formula  space group  system  theory  remark  result
AlN (amorphous)  -  one Ne atom, at one cell's lowest site, centred 2.05 Å from the nearest atom of the undisturbed glass, closest contact Ne to N 2.55 Å, at rest  r²SCAN+rVV10  a learned potential made the glass; bonds of the glass change  atoms-in-molecules (AIM) charge on neon -0.08 e; largest atomic displacement u_max (glass atoms only) 0.59 Å; energy cost of deforming the glass 0.11 eV
sinoite (disilicon dinitride oxide)  -  Cu replacing Si (Cu_Si), charge -1, spin 1, about C1 symmetry, nucleus: Si with 1 O at 1.59 Å and 3 N at 1.74 Å, 3.06 Å from the atom with the most spin  r²SCAN on HSE06 geometries  -  atomic spin population (Voronoi partitioning) 0.006 electrons
monoclinic hafnia  -  Hf self-interstitial (Hf_i), charge +1, spin 1/2, about C1 symmetry, nucleus: O with 4 Hf at 2.12 to 2.23 Å, 4.66 Å from the atom with the most spin  HSE06  -  ¹⁷O A-tensor eigenvalue of smallest magnitude -3.61 MHz; ¹⁷O HFC principal value Aii (second largest in magnitude) -4.16 MHz; largest-magnitude principal value of the ¹⁷O hyperfine tensor -9.64 MHz; core spin-polarisation contribution to A_iso(¹⁷O) 0.96 MHz
gaseous SiPhF3  -  name: trifluoro(phenyl)silane  B2GP-PLYP-D3(BJ)//ωB97X-D3(BJ)  not checked against measurements; the ion is at best metastable  vertical detachment energy (VDE) of the anion 0.14 eV
Si32C16O48H32 model of organosilicate glass (SiCOH) in which one bridge in four is CH2  -  one NH3 molecule  PBE0-D3(BJ) on r²SCAN+rVV10 geometries  not checked against measurements; the glass is a bond-switching model; in some cells a lower path may be missing, or the top is approximate, as no saddle converged, or what the saddle joins is unconfirmed  median Ea for permeation (highest transition state on the easiest route through the glass vs. the free gas, n = 5 cells) 0.29 eV; median of ETS − E_min for diffusion over 5 cells (TS: highest point of the easiest path through the glass, min: lowest-energy site) 0.78 eV
clean (0001) facet of Ru  -  reaction [C4H7O]* + Ru(PhEt)(Et-chd) → [C4H7O]Ru(PhEt)* + Et-chd (Ru(PhEt)(Et-chd) = (1-ethyl-1,4-cyclohexadiene)(ethylbenzene)ruthenium) at a full inhibitor layer of butanal (bound by butanal → C4H7O* + ½ H2; 3.8 per nm²), less one molecule per cell,, 1.57 nm² cell  r²SCAN+rVV10  not checked against measurements; from a constrained structure, not a true saddle  apparent barrier (transition state vs. separated reactants) 0.69 eV; activation energy Ea referenced to the adsorbed state 1.66 eV
a-InGaZnO4 (cooling rate 270 K/ps)  -  O atom (bonded to 3 Ga at 1.84 to 1.89 Å), defect-free, quenched sample 5  LAK on r²SCAN geometries  such values missed their lab check; a learned potential made the glass  ¹⁷O quadrupolar coupling constant C_Q 4.47 MHz
amorphous SiOₓ (x = 1.5) containing one interstitial Ru atom  -  mean over cells' lowest sites  r²SCAN+rVV10 on r²SCAN geometries  not checked against measurements; the glass is a bond-switching model; inside a band  (2+/+) CTL above the VBM -0.38 eV
N-on-Se substitutional defect in unsupported monolayer 2H-WSe2 subjected to 2% equibiaxial compression  -  -  HSE06  -  favoured charge state q for EF in the middle of the gap -1 e; q_max (stable charge states) 0.00 e; smallest stable q (signed) -1 e
gaseous HfCl2(OiPr)  -  name: dichloro(isopropoxo)hafnium  ωB97X-D3(BJ)  -  E_ZPE 2.739 eV
amorphous Si3N4 with 4.3 NH2 and 4.3 NH per nm²  -  methylsilane adsorbed, 1.16 nm² cell  transition-state theory on ωB97M-V//r²SCAN+rVV10  not checked against measurements; one patch of a glass that a learned potential made; the slab has a lower form  Arrhenius desorption activation energy of the intact molecule at 250 °C 0.36 eV; common logarithm of k_des in s⁻¹ for the molecularly adsorbed species leaving intact at 150 °C 11.5; common logarithm of k_des in s⁻¹ for the molecularly adsorbed species leaving intact at 250 °C 12.3; common logarithm of k_des in s⁻¹ for the molecularly adsorbed species leaving intact at 350 °C 12.9
alpha-quartz SiO2  P3221  As on Si's site next to interstitial F, charge -1, spin 1/2, about C1 symmetry, nucleus: Si with 4 O at 1.59 to 1.63 Å, 3.04 Å from the atom with the most spin  HSE06  this charge is never the stable one  atomic spin population (Voronoi partitioning) 0.001 electrons; s-orbital spin population in the atom's PAW sphere -0.001 electrons; PAW-sphere p spin population of the atom -0.001 electrons; d-projected spin magnetization within the atom's PAW sphere 0.002 electrons
diamond cubic silicon  #227  C–vacancy pair (C_Si–V_Si), charge +1, spin 1/2, about C3v symmetry, nucleus: Si with 4 Si at 2.35 to 2.36 Å, 6.16 Å from the atom with the most spin, mean of 3 alike  r²SCAN on HSE06 geometries  sensitive to the k-mesh; the isotropic part lacks core polarization  A_iso(²⁹Si) -3.50 MHz; ²⁹Si dipolar hyperfine coupling T (A∥ = a_iso + 2T) -1.27 MHz
BN  F-43m  C on B's site, charge +1  r2SCAN  -  C–N interatomic distance (4 closest N neighbours) 1.51 Å; harmonic carbon–nitrogen stretch constant for the 4 closest nitrogen atoms 8.0 eV/Å²
H_i near the interfaces of the Hf0.5Zr0.5O2/SiO2/Si(001) stack  -  4.8 Å into the amorphous Hf0.5Zr0.5O2 from interface 2, the first interface of SiO2 with Hf0.5Zr0.5O2, bonded to 1 O at charge +1, bonded to 1 Hf + 2 Zr at charge -1  r2SCAN  one site in one model; one charge is only metastable; the same calculation in HSE06 missed its lab check  energy of the +1/-1 charge transition level above the valence-band maximum of silicon -0.05 eV
transition state for the gas-phase ligand-exchange reaction SiH2Cl2 + Al(CH3)3 → SiH2ClCH3 + Al(CH3)2Cl  -  singlet path  ωB97X-D3(BJ)  -  r_Si–Cl (breaking bond) 2.33 Å; bond order (Mayer) of the Si–Cl bond undergoing cleavage 0.64; r_Al–C (breaking bond) 2.14 Å; bond order (Mayer) of the Al–C bond undergoing cleavage 0.49; d(Si–C) of the forming bond 2.12 Å; Mayer bond order (MBO) of the Si–C bond being formed 0.70
CH3OH* → CH3* + OH* on Co/Si-terminated CoSi(100)  -  -  RPBE//rev-vdW-DF2  -  ETS − EIS, with the adsorbed reactant as initial state 1.39 eV; TS energy vs. gas-phase reactant 1.12 eV
the gas-phase dissociative ionization e⁻ + TiF4(OH2) → TiF3(OH2)⁺ + F + 2 e⁻  -  -  PBE0-D3(BJ)//ωB97X-D3(BJ)  not checked against measurements  thermodynamic threshold (T = 0 K) 12.82 eV
tetragonal intermetallic La7Ni16  #121  r2SCAN structure  HSE06  -  ⟨vF⟩ 2.63 ×10⁵ m/s
the aqueous cleavage of the Si-Si bond of Si(OH)-Si under the dimer of a nine-atom cage cut from Si(100) and capped with H (a cluster model of silicon) by HF2⁻  -  3 further explicit waters, etchant at 1 mol/L, associative path  PBE0-D3(BJ)/SMD//B3LYP-D4  this method missed its lab check  product-complex free energy at 25 °C, referenced to the free reactants -47.1 kJ/mol
SiO2/Si(001)  -  Si dangling bond (backed by three Si, a model of the Pb1 centre) near the interface, 0.6 Å into the Si from interface 2, total charge 0, reaction: Si-H + HF → Si-F + H2  HISS  one path at one site in one model; not checked against measurements  relative energy of the initial configuration (zero: neutral passivated defect alone + gaseous HF) -0.01 eV; relative energy of the transition structure (zero: neutral passivated defect alone + gaseous HF) 1.75 eV; ΔE(∞), reactants and products each at infinite separation -0.77 eV
gas-phase reaction e + SbH2(SiH3) → SbH(SiH3) + H⁺ + 2e  -  -  PBE0-D3(BJ)//ωB97X-D3(BJ)  not checked against measurements  thermodynamic threshold (T = 0 K) 16.33 eV
isolated system of one neutral beryllium atom and one neutral nitrogen atom  -  lowest electronic state found, the interaction energy over the bare nuclei's repulsion  scalar-relativistic r²SCAN  not checked against measurements  screening function at an interatomic distance of 0.6 Å 0.0808; screening function at an interatomic distance of 0.7 Å 0.0609; screening function at an interatomic distance of 0.8 Å 0.0414; screening function at an interatomic distance of 0.9 Å 0.0245; screening function at an interatomic distance of 1 Å 0.0123; screening function at an interatomic distance of 1.1 Å 0.00427
3C-silicon carbide  -  B replacing C (B_C), 3C polytype, charge 0, spin 1/2, about C1 symmetry, nucleus: C with 4 Si at 1.88 to 1.90 Å, 3.14 Å from the atom with the most spin  HSE06  -  ¹³C hyperfine A-tensor eigenvalue closest to zero 4.20 MHz; middle principal component of the carbon-13 HFC tensor (ordered by magnitude) 4.47 MHz; largest-magnitude principal value of the ¹³C hyperfine tensor 21.5 MHz; core-polarization contribution to the ¹³C isotropic hyperfine coupling constant -6.15 MHz